Q: What does HSE06 give for orthorhombic strontium scandate (space group Cmcm, No. 63)?
A: The ε_inf is 3.92, the refr. index is 1.98, the birefringence is 0.036, the sub-gap reflectivity R is 0.108 and the electronic polarizability volume is 10.4 Å³ per formula unit.

Q: What does HSE06 + spin-orbit coupling give for p-type transport in orthorhombic S2 Sc2 Se1 (space group Immm, No. 71)?
A: The highest power factor normalised by the relaxation time at 300 K is 11 ×10¹⁰ W/(m K² s), the highest power factor normalised by the relaxation time at 600 K is 33 ×10¹⁰ W/(m K² s) and the highest power factor normalised by the relaxation time at 900 K is 54 ×10¹⁰ W/(m K² s).

Q: What does r2SCAN give for VSe (space group P63/mmc) (at 300 K)?
A: The 50% thermal conductivity accumulation frequency at 100 nm grain size is 120 cm-1 and the 90% thermal conductivity accumulation frequency at 100 nm grain size is 183 cm-1.

Q: What does r2SCAN+rVV10 give for tetragonal ordered Cs2Te0.5Se0.5 (space group P4/mmm, No. 123)?
A: The isochoric specific heat capacity (298 K) is 0.201 kJ/(kg K).

Task: estimate the HSE06 + spin-orbit coupling result for p-type transport in trirutile LiNbWO6.
Answer: highest power factor normalised by the relaxation time at 300 K 5.8 ×10¹⁰ W/(m K² s), highest power factor normalised by the relaxation time at 600 K 12 ×10¹⁰ W/(m K² s) and highest power factor normalised by the relaxation time at 900 K 18 ×10¹⁰ W/(m K² s)

Task: estimate the r2SCAN+rVV10 result for pyrite-type CdSe2 (T/K = 300).
Answer: cubic anharmonic force as a percentage of the harmonic force at classical thermal displacements 22, percentage of the inverse lifetime of heat-carrying phonons due to four-phonon collisions 11 and percentage contribution of tunneling to thermal conductivity 13

Q: What does r2SCAN and r2SCAN+rVV10 give for orthorhombic Ag1 Cs2 Nb1 Se4 (space group Fddd, No. 70)?
A: The total (electronic + ionic) dielectric constant is 7.

Task: estimate the r2SCAN + spin-orbit coupling result for Mg3HgO4 (space group Cmmm) (remark: The undoped crystal's own electrons and holes change the coefficient by 10 μV/K or more up to 10¹⁸ per cm³ at 900 K, and the second set's often at heavier doping and lower temperature too. Those values hang on the gap, and on giving electrons and holes the same relaxation time. r2SCAN usually makes a gap too narrow. HSE06 gives these bands a gap of 2.09 eV).
Answer: S_a (undoped, 900 K) -164 μV K⁻¹, undoped thermopower at 900 K with ∇T along b -692 μV K⁻¹ and thermopower S (undoped, c direction, 900 K) -485 μV K⁻¹